DFT (r2SCAN) gives Chevrel phase Mo6CaSe8 an average net Bader charge per Ca atom of 1.55 e, an average net Bader charge per Mo atom of 0.84 e and an average net Bader charge per Se atom of -0.83 e. r2SCAN+rVV10 predicts that Y(SeH)Se (Pmn21) has an average net Bader charge per Y atom of 1.98 e, an average net Bader charge per H atom of -0.05 e and an average net Bader charge per Se atom of -0.97 e. r2SCAN+rVV10 predicts that C8H24AsInSi2 (P-1) has an average net Bader charge per In atom of 1.11 e, an average net Bader charge per Si atom of 2.71 e, an average net Bader charge per C atom of -0.70 e, an average net Bader charge per As atom of -1.39 e and an average net Bader charge per H atom of 0.02 e. DFT (r2SCAN) predicts that Y2ZnO4 (C2/m) has an average net Bader charge per Y atom of 2.22 e, an average net Bader charge per Zn atom of 1.21 e and an average net Bader charge per O atom of -1.41 e.